Calculated properties

We ran r2SCAN+rVV10 on SiH4 adsorbed on chlorinated α-Al2O3(0001), with 5.1 terminal Cl and 5.1 bridging OH per nm² (coverage 0.73 per nm², intact) and found that its E_def(surface) is 0.12 eV, its adsorbate deformation energy is 0.01 eV, its interaction energy of the deformed adsorbate and surface is -0.32 eV, its E_ads,nl (nonlocal dispersion part of the adsorption energy) is -0.18 eV, its change in zero-point energy upon adsorption is 0.06 eV and its highest normal-mode wavenumber of the adsorbate in the harmonic approximation is 2269 1/cm.